- La3CoSn in Pm-3m, +1.6% biaxial strain in the (111) plane, other dimensions held: OFR2 density of states within about 0.2 eV of the Fermi energy 0.734 states/eV per atom, energy relative to the unstrained structure 5.108 meV atom⁻¹, mean in-plane normal stress in the tension-positive convention 1.970 GPa
- Pt-Au compound Pt₃Au₂ in R3̄m, under +3% shear between [112̄0] and [0001]: DFT-LDA density of states within about 0.2 eV of the Fermi energy 1.012 states/eV per atom
- HfS₂SnTe₂ in P3m1, +2% strain applied along the [112̄0] axis: SCAN density of states within about 0.2 eV of the Fermi energy 0.187 states/eV per atom
- magnesium yttrium arsenide (Mg₂YAs₂) in P3̄m1: BLYP density of states within about 0.2 eV of the Fermi energy 0.400 states/eV per atom